Compound	System	Method	Remark	Result
gas-phase reaction [InI]2 → 2 InI	-	a collision-limit estimate on PBE0-D3(BJ)	not checked against measurements	log10 k_∞ (s⁻¹), upper bound, 200 °C 7.0; log10 k_∞ (s⁻¹), upper bound, 300 °C 8.7; log10 k_∞ (s⁻¹), upper bound, 400 °C 9.9
the gas-phase reaction W(OMe)6 → W(OMe)5 + OMe	-	a collision-limit estimate on ωB97M(2)//PBE0-D3(BJ)	not checked against measurements	log10 k_∞ (s⁻¹), upper bound, 200 °C -16.0; log10 k_∞ (s⁻¹), upper bound, 300 °C -9.7; log10 k_∞ (s⁻¹), upper bound, 400 °C -5.3
gas-phase reaction BiHMe2 → BiMe2 + H	-	a collision-limit estimate on PBE0-D3(BJ)	not checked against measurements	log10 k_∞ (s⁻¹), upper bound, 200 °C -10.1; log10 k_∞ (s⁻¹), upper bound, 300 °C -5.5; log10 k_∞ (s⁻¹), upper bound, 400 °C -2.2
gas-phase reaction WO2H2 → WO2H + H	-	a collision-limit estimate on ωB97M-V//PBE0-D3(BJ)	not checked against measurements	log10 k_∞ (s⁻¹), upper bound, 200 °C -20.1; log10 k_∞ (s⁻¹), upper bound, 300 °C -13.6; log10 k_∞ (s⁻¹), upper bound, 400 °C -9.0
gas-phase reaction [AlH2(NH2)]2 → 2 AlH2(NH2)	-	a collision-limit estimate on r2SCAN-D4//PBE0-D3(BJ)	not checked against measurements	log10 k_∞ (s⁻¹), upper bound, 200 °C -7.3; log10 k_∞ (s⁻¹), upper bound, 300 °C -2.6; log10 k_∞ (s⁻¹), upper bound, 400 °C 0.6
gas-phase reaction GeCl3(hfac) → GeCl3 + hfac	hfac: hexafluoroacetylacetonato	a collision-limit estimate on r2SCAN-D4//PBE0-D3(BJ)	not checked against measurements	log10 k_∞ (s⁻¹), upper bound, 200 °C -8.7; log10 k_∞ (s⁻¹), upper bound, 300 °C -3.5; log10 k_∞ (s⁻¹), upper bound, 400 °C 0.1
the gas-phase reaction ZrCl3(Me-amd) → ZrCl2(Me-amd) + Cl	Me-amd: N,N'-dimethylacetamidinato	a collision-limit estimate on ωB97M-V//PBE0-D3(BJ)	not checked against measurements	log10 k_∞ (s⁻¹), upper bound, 200 °C -34.5; log10 k_∞ (s⁻¹), upper bound, 300 °C -25.7; log10 k_∞ (s⁻¹), upper bound, 400 °C -19.4
gas-phase reaction B(NMe2) → B + NMe2	-	a collision-limit estimate on ωB97M-V//PBE0-D3(BJ)	not checked against measurements	log10 k_∞ (s⁻¹), upper bound, 200 °C -39.0; log10 k_∞ (s⁻¹), upper bound, 300 °C -29.2; log10 k_∞ (s⁻¹), upper bound, 400 °C -22.3
gas-phase reaction Fe(C6H6)(dmbd) → Fe(C6H6) + dmbd	dmbd: 2,3-dimethylbutadiene	a collision-limit estimate on ωB97M(2)//PBE0-D3(BJ)	not checked against measurements; the functionals disagree widely; far from the other functionals	log10 k_∞ (s⁻¹), upper bound, 200 °C -26.1; log10 k_∞ (s⁻¹), upper bound, 300 °C -18.1; log10 k_∞ (s⁻¹), upper bound, 400 °C -12.5
the gas-phase reaction Ru(CO)4(NMe3) → Ru(CO)4 + NMe3	-	a collision-limit estimate on CCSD(T)//PBE0-D3(BJ)	not checked against measurements	log10 k_∞ (s⁻¹), upper bound, 200 °C 7.4; log10 k_∞ (s⁻¹), upper bound, 300 °C 9.6; log10 k_∞ (s⁻¹), upper bound, 400 °C 11.1
gas-phase reaction SiF3(OMe) → SiF3 + OMe	-	a collision-limit estimate on ωB97M(2)//PBE0-D3(BJ)	not checked against measurements	log10 k_∞ (s⁻¹), upper bound, 200 °C -39.0; log10 k_∞ (s⁻¹), upper bound, 300 °C -28.9; log10 k_∞ (s⁻¹), upper bound, 400 °C -21.8
gas-phase reaction CuBr → Cu + Br	-	a collision-limit estimate on ωB97M(2)//PBE0-D3(BJ)	not checked against measurements	log10 k_∞ (s⁻¹), upper bound, 200 °C -21.1; log10 k_∞ (s⁻¹), upper bound, 300 °C -14.9; log10 k_∞ (s⁻¹), upper bound, 400 °C -10.5
gas-phase reaction Pb(OH)2 → Pb(OH) + OH	-	a collision-limit estimate on ωB97M(2)//PBE0-D3(BJ)	not checked against measurements	log10 k_∞ (s⁻¹), upper bound, 200 °C -19.4; log10 k_∞ (s⁻¹), upper bound, 300 °C -13.0; log10 k_∞ (s⁻¹), upper bound, 400 °C -8.5
gas-phase reaction BBr3(PH3) → BBr3 + PH3	-	a collision-limit estimate on ωB97M(2)//PBE0-D3(BJ)	not checked against measurements	log10 k_∞ (s⁻¹), upper bound, 200 °C 12.8
gas-phase reaction W(OiPr)5 → W(OiPr)4 + OiPr	-	a collision-limit estimate on ωB97M-V//PBE0-D3(BJ)	not checked against measurements	log10 k_∞ (s⁻¹), upper bound, 200 °C -16.1; log10 k_∞ (s⁻¹), upper bound, 300 °C -9.8; log10 k_∞ (s⁻¹), upper bound, 400 °C -5.4
gas-phase reaction TaCl5(NH3) → TaCl5 + NH3	-	a collision-limit estimate on ωB97M(2)//PBE0-D3(BJ)	not checked against measurements	log10 k_∞ (s⁻¹), upper bound, 200 °C 4.8; log10 k_∞ (s⁻¹), upper bound, 300 °C 7.0; log10 k_∞ (s⁻¹), upper bound, 400 °C 8.6